formula; case; functional; peak magnitude of the restoring force acting on the P recoil [eV/Å]; outward normal displacement of P at peak force [Å]; angle between the flight direction and the surface normal as the P comes clear [°]; parallel kinetic energy E_∥ of P on clearing the surface [eV]; slab kinetic energy as the P atom clears the surface [eV]; maximum substrate atom displacement at the moment of P escape [Å]
bare InP(110); recoil ejection of P from the surface, kick 50° from the outward normal at a random open azimuth to the P atom, which has 3 P-In bonds to the surface and lies 0.01 Å below the highest atom, 1.47 nm² cell at 0 K, one trajectory after a recoil of 6.967 eV; r2SCAN molecular dynamics; 1.75; 1.58; 66; 0.83; 0.78; 0.71